## BaGe2P2 (P42mc), holes
r2SCAN with spin–orbit coupling results
remark: The undoped crystal's own electrons and holes change the coefficient by 10 μV/K or more up to 10¹⁸ per cm³ at 900 K, and the second set's often at heavier doping and lower temperature too. Those values hang on the gap, and on giving electrons and holes the same relaxation time. r2SCAN usually makes a gap too narrow. HSE06 gives these bands a gap of 1.25 eV
Seebeck coefficient at 600 K (doping 1e+18 per cm³): 458 μV/K
Seebeck coefficient at 600 K (doping 1e+19 per cm³): 266 μV/K
Seebeck coefficient at 600 K (doping 1e+20 per cm³): 112 μV/K
Seebeck coefficient at 600 K (doping 1e+21 per cm³): 69 μV/K